| formula | symmetry | system | functional | remark | result |
|---|---|---|---|---|---|
| Al3PAs2 | P3m1 | - | revPBE+D3(BJ) | - | electron effective mass 0.32 m_0 |
| W₅Ge₃Si₇ | Fmm2 | -2% uniaxial strain parallel to [100] | PET-MAD-S 1.6 (machine-learned potential) | - | atomic volume 13.6 Å3/atom |
| Al₂AsP | P3m1 | biaxial ε∥ = +3%, (10-10) plane | PBE+D3 | - | atomic volume 22.8 Å3/atom |
| CuPt-ordered InGaSb₂ | - | +2% [11-20] uniaxial strain, lateral dimensions fixed | PET-OMat-S (machine-learned potential) | without LO-TO splitting | highest-frequency Γ mode without LO–TO splitting 188 cm^-1 |